{"formula": "tetragonal sodium indium hydride (Na2InH5)", "sg": "P4/mmm", "xc": "LDA", "enthalpy of formation [eV per atom]": -0.05}
{"formula": "tetragonal lead magnesium sulfide (PbMgS2)", "sg": "I-42d", "xc": "PET-MAD-S 1.6 (machine-learned potential)", "enthalpy of formation [eV per atom]": -1.04}
{"formula": "tetragonal PbB2S4", "sg": "I422", "xc": "HSE06", "enthalpy of formation [eV per atom]": -0.51}
{"formula": "orthorhombic Ca-Ag compound Ca2Ag", "sg": "Pnma", "xc": "PET-OMAD-S (machine-learned potential)", "enthalpy of formation [eV per atom]": -0.20}
{"formula": "trigonal Al2In4N3P3", "sg": "P3m1", "xc": "r2SCAN", "enthalpy of formation [eV per atom]": -0.28}
{"formula": "cubic NiGe (nickel germanide)", "sg": "F-43m", "xc": "SCAN", "remark": "doubtful: it includes the strain energy of another functional's geometry", "enthalpy of formation [eV per atom]": 0.28}
{"formula": "trigonal mercury tin zinc selenide (HgSnZnSe3)", "sg": "P3m1", "xc": "rMS-RPBEl", "enthalpy of formation [eV per atom]": -0.20}
{"formula": "hexagonal Ru-Mo-Cu compound RuMo5Cu2", "sg": "P-6m2", "xc": "r2SCAN", "remark": "doubtful: it includes the strain energy of another functional's geometry", "enthalpy of formation [eV per atom]": 0.44}
{"formula": "AgCuHgGeSe4", "sg": "Ama2", "xc": "PBEsol", "enthalpy of formation [eV per atom]": -0.14}
{"formula": "In6N4PAs", "sg": "P3m1", "xc": "OFR2", "enthalpy of formation [eV per atom]": -0.05}
{"formula": "Ni12AlAs3", "sg": "P4/mmm", "xc": "MS-PBEl", "remark": "doubtful: it includes the strain energy of another functional's geometry", "enthalpy of formation [eV per atom]": -0.27}
{"formula": "tetragonal Cu-Rh compound Cu4Rh", "sg": "I4/m", "xc": "vdW-DF-cx", "remark": "doubtful: it includes the strain energy of another functional's geometry", "enthalpy of formation [eV per atom]": 0.05}
{"formula": "monoclinic cobalt monogermanide", "xc": "LDA", "remark": "doubtful: it includes the strain energy of another functional's geometry", "enthalpy of formation [eV per atom]": -0.33}
{"formula": "tetragonal InZnCo2Ir2Hf2", "sg": "P-4m2", "xc": "LDA", "remark": "doubtful: it relaxed to a cell whose proportions differ from the given one's by over 8%", "enthalpy of formation [eV per atom]": -0.51}
{"formula": "cubic Sr-Pt-Sn compound SrPtSn", "sg": "P213", "xc": "SG4", "enthalpy of formation [eV per atom]": -0.76}
{"formula": "tetragonal USbTe", "sg": "P4/nmm", "xc": "MACE-MPA-0 (machine-learned potential)", "enthalpy of formation [eV per atom]": -0.56}